{"formula": "Al7BN8", "sg": "Cm, no. 8", "case": "p-type carriers", "xc": "r2SCAN + spin-orbit coupling", "Seebeck coefficient at 600 K and a carrier concentration of 1e+18 cm⁻³ [μV K⁻¹]": 699, "Seebeck coefficient at 600 K and a carrier concentration of 1e+19 cm⁻³ [μV K⁻¹]": 502, "Seebeck coefficient at 600 K and a carrier concentration of 1e+20 cm⁻³ [μV K⁻¹]": 310, "Seebeck coefficient at 600 K and a carrier concentration of 1e+21 cm⁻³ [μV K⁻¹]": 163}
{"formula": "Na8CeSi6O18", "sg": "R-3m, no. 166", "case": "p-type carriers", "xc": "r2SCAN + spin-orbit coupling", "remark": "The holes are so heavy that they may hop rather than move in bands, which the calculation assumes", "Seebeck coefficient at 600 K and a carrier concentration of 1e+18 cm⁻³ [μV K⁻¹]": 817, "Seebeck coefficient at 600 K and a carrier concentration of 1e+19 cm⁻³ [μV K⁻¹]": 619, "Seebeck coefficient at 600 K and a carrier concentration of 1e+20 cm⁻³ [μV K⁻¹]": 420, "Seebeck coefficient at 600 K and a carrier concentration of 1e+21 cm⁻³ [μV K⁻¹]": 224}
{"formula": "La4Te3S4", "sg": "C2/m, no. 12", "case": "n-type carriers", "xc": "HSE06 + spin-orbit coupling", "Seebeck coefficient at 600 K and a carrier concentration of 1e+18 cm⁻³ [μV K⁻¹]": -691, "Seebeck coefficient at 600 K and a carrier concentration of 1e+19 cm⁻³ [μV K⁻¹]": -493, "Seebeck coefficient at 600 K and a carrier concentration of 1e+20 cm⁻³ [μV K⁻¹]": -296, "Seebeck coefficient at 600 K and a carrier concentration of 1e+21 cm⁻³ [μV K⁻¹]": -98}
{"formula": "Cs3VO(CO3)(O2)2", "sg": "Cm", "case": "electrons", "xc": "HSE06 + spin-orbit coupling", "remark": "The electrons are so heavy that they may hop rather than move in bands, which the calculation assumes", "Seebeck coefficient at 600 K and a carrier concentration of 1e+18 cm⁻³ [μV K⁻¹]": -736, "Seebeck coefficient at 600 K and a carrier concentration of 1e+19 cm⁻³ [μV K⁻¹]": -538, "Seebeck coefficient at 600 K and a carrier concentration of 1e+20 cm⁻³ [μV K⁻¹]": -339, "Seebeck coefficient at 600 K and a carrier concentration of 1e+21 cm⁻³ [μV K⁻¹]": -139}